Formula & Symmetry & System & Theory & Result \\
\hline
SrIr8O20 (strontium iridium oxide) & P-421m & - & a learned potential, on slabs that it relaxed and DFT didn't & mean surface energy of the equilibrium shape, from slabs that a learned potential relaxed and DFT didn't 1.31 J/m²; share of the equilibrium shape on its main form of face, from slabs that a learned potential relaxed and DFT didn't 28 %; flatness of the equilibrium shape, from slabs that a learned potential relaxed and DFT didn't 1; elongation of the equilibrium shape, from slabs that a learned potential relaxed and DFT didn't 1.69; sphericity of the equilibrium shape, from slabs that a learned potential relaxed and DFT didn't 0.93 \\
Sr5BiP2F & I4/mcm & face: (0 0 1) & a learned potential, on slabs that it relaxed and DFT didn't & mean surface energy of the equilibrium shape, from slabs that a learned potential relaxed and DFT didn't 0.74 J/m²; share of the equilibrium shape on its main form of face, from slabs that a learned potential relaxed and DFT didn't 42 %; flatness of the equilibrium shape, from slabs that a learned potential relaxed and DFT didn't 1.05; elongation of the equilibrium shape, from slabs that a learned potential relaxed and DFT didn't 1; sphericity of the equilibrium shape, from slabs that a learned potential relaxed and DFT didn't 0.95; share of the equilibrium shape on {001}, from slabs that a learned potential relaxed and DFT didn't 1 % \\
Li12SiCl16 & I-43m & face: (1 0 0) & a learned potential, on slabs that it relaxed and DFT didn't & mean surface energy of the equilibrium shape, from slabs that a learned potential relaxed and DFT didn't 0.14 J/m²; share of the equilibrium shape on its main form of face, from slabs that a learned potential relaxed and DFT didn't 97 %; flatness of the equilibrium shape, from slabs that a learned potential relaxed and DFT didn't 1; elongation of the equilibrium shape, from slabs that a learned potential relaxed and DFT didn't 1; sphericity of the equilibrium shape, from slabs that a learned potential relaxed and DFT didn't 0.81; share of the equilibrium shape on {100}, from slabs that a learned potential relaxed and DFT didn't 97 % \\
Li2CoN & P-3m1 & - & a learned potential, on slabs that it relaxed and DFT didn't & mean surface energy of the equilibrium shape, from slabs that a learned potential relaxed and DFT didn't 0.74 J/m²; share of the equilibrium shape on its main form of face, from slabs that a learned potential relaxed and DFT didn't 78 %; flatness of the equilibrium shape, from slabs that a learned potential relaxed and DFT didn't 1; elongation of the equilibrium shape, from slabs that a learned potential relaxed and DFT didn't 2.71; sphericity of the equilibrium shape, from slabs that a learned potential relaxed and DFT didn't 0.82 \\
hexagonal GeSb4Te7 & P-3m1 & - & a learned potential, on slabs that it relaxed and DFT didn't & mean surface energy of the equilibrium shape, from slabs that a learned potential relaxed and DFT didn't 0.33 J/m²; share of the equilibrium shape on its main form of face, from slabs that a learned potential relaxed and DFT didn't 40 %; flatness of the equilibrium shape, from slabs that a learned potential relaxed and DFT didn't 1.79; elongation of the equilibrium shape, from slabs that a learned potential relaxed and DFT didn't 1; sphericity of the equilibrium shape, from slabs that a learned potential relaxed and DFT didn't 0.87 \\
GaTi36O18 (gallium titanium oxide) & P3m1 & - & a learned potential, on slabs that it relaxed and DFT didn't & mean surface energy of the equilibrium shape, from slabs that a learned potential relaxed and DFT didn't 1.24 J/m²; share of the equilibrium shape on its main form of face, from slabs that a learned potential relaxed and DFT didn't 58 %; flatness of the equilibrium shape, from slabs that a learned potential relaxed and DFT didn't 3.08; elongation of the equilibrium shape, from slabs that a learned potential relaxed and DFT didn't 1; sphericity of the equilibrium shape, from slabs that a learned potential relaxed and DFT didn't 0.70 \\
Zr3Sn2B4 (zirconium tin boride) & P-3m1 & - & a learned potential, on slabs that it relaxed and DFT didn't & mean surface energy of the equilibrium shape, from slabs that a learned potential relaxed and DFT didn't 1.36 J/m²; share of the equilibrium shape on its main form of face, from slabs that a learned potential relaxed and DFT didn't 57 %; flatness of the equilibrium shape, from slabs that a learned potential relaxed and DFT didn't 2.9; elongation of the equilibrium shape, from slabs that a learned potential relaxed and DFT didn't 1; sphericity of the equilibrium shape, from slabs that a learned potential relaxed and DFT didn't 0.77 \\
SrPtO3 (strontium platinum oxide) & Pbca & - & a learned potential, on slabs that it relaxed and DFT didn't & mean surface energy of the equilibrium shape, from slabs that a learned potential relaxed and DFT didn't 0.92 J/m²; share of the equilibrium shape on its main form of face, from slabs that a learned potential relaxed and DFT didn't 47 %; flatness of the equilibrium shape, from slabs that a learned potential relaxed and DFT didn't 1.09; elongation of the equilibrium shape, from slabs that a learned potential relaxed and DFT didn't 3.03; sphericity of the equilibrium shape, from slabs that a learned potential relaxed and DFT didn't 0.80 \\
Mn4Fe10Si4Bi5 & Cmmm & face: (1 1 1) & a learned potential, on slabs that it relaxed and DFT didn't & mean surface energy of the equilibrium shape, from slabs that a learned potential relaxed and DFT didn't 0.91 J/m²; share of the equilibrium shape on its main form of face, from slabs that a learned potential relaxed and DFT didn't 34 %; flatness of the equilibrium shape, from slabs that a learned potential relaxed and DFT didn't 1.1; elongation of the equilibrium shape, from slabs that a learned potential relaxed and DFT didn't 1.38; sphericity of the equilibrium shape, from slabs that a learned potential relaxed and DFT didn't 0.89; share of the equilibrium shape on {111}, from slabs that a learned potential relaxed and DFT didn't 9 % \\
Sc5Mg2Hf2Ga4B16 & P-6m2 & - & a learned potential, on slabs that it relaxed and DFT didn't & mean surface energy of the equilibrium shape, from slabs that a learned potential relaxed and DFT didn't 1.38 J/m²; share of the equilibrium shape on its main form of face, from slabs that a learned potential relaxed and DFT didn't 60 %; flatness of the equilibrium shape, from slabs that a learned potential relaxed and DFT didn't 3.64; elongation of the equilibrium shape, from slabs that a learned potential relaxed and DFT didn't 1; sphericity of the equilibrium shape, from slabs that a learned potential relaxed and DFT didn't 0.72 \\
Ta3V10S24 (tantalum vanadium sulfide) & Cm & - & a learned potential, on slabs that it relaxed and DFT didn't & mean surface energy of the equilibrium shape, from slabs that a learned potential relaxed and DFT didn't 0.62 J/m²; share of the equilibrium shape on its main form of face, from slabs that a learned potential relaxed and DFT didn't 21 %; flatness of the equilibrium shape, from slabs that a learned potential relaxed and DFT didn't 1.54; elongation of the equilibrium shape, from slabs that a learned potential relaxed and DFT didn't 1.02; sphericity of the equilibrium shape, from slabs that a learned potential relaxed and DFT didn't 0.92 \\
NaC2H & Pbcm & - & a learned potential, on slabs that it relaxed and DFT didn't & mean surface energy of the equilibrium shape, from slabs that a learned potential relaxed and DFT didn't 0.21 J/m²; share of the equilibrium shape on its main form of face, from slabs that a learned potential relaxed and DFT didn't 89 %; flatness of the equilibrium shape, from slabs that a learned potential relaxed and DFT didn't 12.17; elongation of the equilibrium shape, from slabs that a learned potential relaxed and DFT didn't 2.05; sphericity of the equilibrium shape, from slabs that a learned potential relaxed and DFT didn't 0.32 \\